Within r²SCAN+rVV10, antifluorite Rb2O is found to have a bulk modulus of 30 GPa.

Within r²SCAN, MoBe2 (space group P6_3/mmc, No. 194) is found to have a bulk modulus of 206 GPa.